{"compound": "LiMg2HgF8", "space_group": "Cmmm", "method": "DFT-r2SCAN", "magnitude of the spin contribution to the mercury magnetic moment in the presence of SOC [μB]": 0.33}
{"compound": "UB12H12", "space_group": "P31c", "method": "DFT-r2SCAN", "magnitude of the spin contribution to the uranium magnetic moment in the presence of SOC [μB]": 2.87}
{"compound": "Hg3NpSe2Cl6", "space_group": "C2/m", "method": "r²SCAN+U", "magnitude of the spin contribution to the neptunium magnetic moment in the presence of SOC [μB]": 2.72, "total spin magnetization with SOC [μB per formula unit]": 2.87}
{"compound": "RbMnIBr2", "space_group": "P21/m", "method": "r²SCAN+U+rVV10", "magnitude of the spin contribution to the manganese magnetic moment in the presence of SOC [μB]": 4.42}
{"compound": "Ra4YbMn3O12", "space_group": "R-3m", "method": "r²SCAN+U", "magnitude of the spin contribution to the ytterbium magnetic moment in the presence of SOC [μB]": 0.97, "magnitude of the spin contribution to the manganese magnetic moment in the presence of SOC [μB]": 2.53, "total spin magnetization with SOC [μB per formula unit]": 1.11}
{"compound": "Ba4PuCl10", "space_group": "I4/m", "method": "r²SCAN+rVV10", "magnitude of the spin contribution to the plutonium magnetic moment in the presence of SOC [μB]": 5.40, "total spin magnetization with SOC [μB per formula unit]": 5.86}
{"compound": "K2SrNpF8", "space_group": "Pmmm", "method": "DFT-r2SCAN", "magnitude of the spin contribution to the neptunium magnetic moment in the presence of SOC [μB]": 2.49, "total spin magnetization with SOC [μB per formula unit]": 2.89}
{"compound": "NaAm3Ti2Sb2O14", "space_group": "C2/m", "method": "DFT-r2SCAN", "magnitude of the spin contribution to the americium magnetic moment in the presence of SOC [μB]": 5.13, "total spin magnetization with SOC [μB per formula unit]": 17.51}
{"compound": "Hf2FeIr2CuGa2", "space_group": "P-4m2", "method": "DFT-r2SCAN", "magnitude of the spin contribution to the iron magnetic moment in the presence of SOC [μB]": 2.30}
{"compound": "NbCo4Au", "space_group": "F-43m", "method": "DFT-r2SCAN", "magnitude of the spin contribution to the niobium magnetic moment in the presence of SOC [μB]": 0.61, "magnitude of the spin contribution to the cobalt magnetic moment in the presence of SOC [μB]": 1.82, "total spin magnetization with SOC [μB per formula unit]": 6.03}
{"compound": "Li2LaPuF8", "space_group": "I-4", "method": "DFT-r2SCAN", "magnitude of the spin contribution to the plutonium magnetic moment in the presence of SOC [μB]": 4.33, "total spin magnetization with SOC [μB per formula unit]": 4.88}
{"compound": "Li2CoSnO4", "space_group": "P2/m", "method": "r²SCAN+U", "magnitude of the spin contribution to the cobalt magnetic moment in the presence of SOC [μB]": 2.60}